First-principles data

When cubic Ti2Pt6B in Fm-3m is calculated with TPSS, the density of states within about 0.2 eV of the Fermi level is 1.287 states/eV per atom, the spin polarisation near the Fermi level is 62.10 % and the largest spin moment on one atom is 0.852 μB.